Computed values

Compound	Case	Theory	Remark	Electron affinity [eV]
WSeTe	sheet	r²SCAN	doubtful	4.08
In₅GaS₆	freestanding sheet, keeping the In₅GaSe₆ lattice	GGA-PBEsol	doubtful	4.96
ScBiTa₂O₄S₄	freestanding sheet	HSE	doubtful	3.24
CrSBr	freestanding sheet, uniaxial strain of +2.4% in the sheet plane, transverse to the shortest primitive vector	r²SCAN	-	5.71
GeTiO₃	freestanding sheet	GGA-PBEsol	-	3.94
AlCl₃	freestanding sheet	LDA	-	2.83
ZrPtS2Se2	sheet	r²SCAN	doubtful	5.16
BN	sheet, +3% biaxial strain in its plane	r²SCAN	-	0.97
HfPtSe2Te2	sheet, +0.75% biaxial strain in its plane	LDA	doubtful	4.84
WMoS4	sheet, +1% uniaxial strain in its plane, at right angles to a shortest lattice vector	vdW-DF	-	4.42
Ge4S3Se	sheet, on the lattice of Sn4S3Se	rev-vdW-DF2	-	4.12
Ga₄Te₂SeS	freestanding sheet, uniaxial strain ε_xx = +1%, x ∥ shortest lattice vector	LDA	-	4.16
CaHgCl4	sheet	GGA-PBEsol	-	4.99
Sn₆MgZnO₈	freestanding sheet, under an in-plane biaxial strain of +2%	HSE	doubtful	1.91
ZrSn₃S₈	freestanding sheet	HSE06@PBE	-	5.54
ZrTiSnSe₆	freestanding sheet, under an in-plane biaxial strain of +1.2%	GGA-PBEsol	-	5.42
In3GaTe4	sheet	PBE+D3(BJ)	-	4.14
HfSnS2Se2	sheet, +2% uniaxial strain in its plane, at right angles to a shortest lattice vector	r²SCAN	doubtful	6.24
GeSSe	freestanding sheet	HSE06@PBE	doubtful	5.39
MnBi2Se4	sheet	LDA+U	-	4.83
As2SeS2	sheet, -1% biaxial strain in its plane	GGA-PBE	-	3.70
HfTiS₂Se₂	freestanding sheet, under an in-plane biaxial strain of +0.8%	r²SCAN	-	5.52
SbNbC₂	freestanding sheet, keeping the SbVC₂ lattice	GGA-PBEsol	doubtful	5.39
In₅GaSe₆	freestanding sheet, under an in-plane biaxial strain of +1.2%	LDA	doubtful	4.61